Calculations on S2Se2SnV in #187 with r2SCAN+rVV10 (remark: doubtful: it includes the strain energy of another functional's geometry) yield an E_f of -0.5 eV atom⁻¹.

With WC, we obtain for CoNi2Pd in P4/mmm (+2% biaxial strain in the (001) plane, other dimensions held) a DOS near EF (about ±0.2 eV) of 1.145 states/eV per atom, an average band velocity magnitude at EF of 3.021 10⁵ m/s, a spin polarization near EF of -68.29 % and a largest atomic spin magnetic moment of 1.900 Bohr magnetons.

Calculations on Li2BaSiO4 in I-42m with evGW@r2SCAN yield an E_onset (α = 10 μm⁻¹) of 8.953 eV, a reflectivity at 589 nm of 5.942 %, a refractive index n (λ = 589 nm) of 1.645, an optical constant k at λ = 589 nm of 0.000, a refractive index n (λ = 193 nm) of 1.784 and an optical constant k at λ = 193 nm of 0.000.

Calculations on Co3Mo2 in #166 with PBEsol yield a DOS near EF (about ±0.2 eV) of 1.235 states/eV per atom, a spin polarization near EF of -22.31 % and a largest atomic spin magnetic moment of 1.450 Bohr magnetons.